- LaAg3O6 [P21/m]: r2SCAN meta-GGA elastic shear modulus 37 GPa, modulus of elasticity in tension 98 GPa